First-principles data

At the r2SCAN+rVV10 level, Ru (0001) on MgCO3 (10−14) (calcite structure) shows a vertical distance across the interface of 2.30 Å.

At the r2SCAN+rVV10 level, Ru (0001) on Al2O3 (100) (β-gallia structure) shows a vertical distance across the interface of 2.43 Å.

At the r2SCAN+rVV10 level, Cu(111) on NaTaO3(120) (orthorhombic perovskite structure) shows a vertical distance across the interface of 2.04 Å.

At the r2SCAN+rVV10 level, TiN(001) on HfO2(210) (polar orthorhombic hafnia structure) shows a vertical distance across the interface of 1.97 Å.